defect chalcopyrite CdGa2Te4 (space group I-4) was studied in SCAN (remark: doubtful), where its electron effective mass equals 0.32 m_e.